Calculated properties

r²SCAN+rVV10 run on clean Cu(111), reaction RuCp2 → C10H9Ru* + H* (by C-H scission; RuCp2 = bis(cyclopentadienyl)ruthenium), 0.88 nm² surface unit cell finished: Bader charge of the reacting Cu atom at the transition state = 0.15 e, Bader charge of the reacting C atom at the transition state = -0.22 e, Bader charge of the reacting H atom at the transition state = -0.01 e